First-principles data

DFT-PBE predicts that W on the Hf site (site 2 of 3) in hexagonal Hf5 Zr1 (No. 187) (sublattice concentration 1/20) has a N(E) within ~0.4 eV of E_F of 0.961 states/eV per atom. PBE+D3(BJ) gives a neutral Nb vacancy in NbS2 (P63/mmc) (24-atom cell) a N(E) within ~0.4 eV of E_F of 0.612 states/eV per atom.